{"formula": "Y2CuNi3Ge4", "sg": "P-4m2", "case": "neutral Ge vacancy (site 2 of 3), 30-atom cell, from the pure elements", "xc": "HSE06", "remark": "doubtful: it includes the strain energy of another functional's geometry", "defect formation enthalpy ΔHf [eV]": 1.87}